Simulation summary

r2SCAN gives La3AuO4 in P4/mmm a net moment of 0.00 μB/atom. r2SCAN+U, at the ground state's structure predicts that CaY2MgAl2Hf2O12 in I-42d has an estimated depth of Ce³⁺'s 5d level below the conduction band of 0.84 eV. r2SCAN+U gives CaMn3O6 in P2_1/c a calculated band gap of 0.98 eV. r2SCAN, from the Fermi surface gives L12 MnNi3 in Pm-3m a mean plasma frequency of 5.90 eV. r2SCAN gives Y3SiN4H in I4/mcm a bulk modulus of 172 GPa. r2SCAN gives calcium metagermanate perovskite in Pnma an energy of formation of -2.47 eV/atom. Measurements on CaGeO3 (triclinic, P-1) find a formation enthalpy of -1285.3 kJ/mol (298 K). HSE06 gives Bi12SnO20 in I23 a calculated least direct gap of 3.97 eV. the study of adsorption in HSE06+D4 (starting from r2SCAN's structures) predicts that the (010) surface plane of PbHfO4 in P2/c has an adsorption energy of H by HSE06+D4 of -1.73 eV.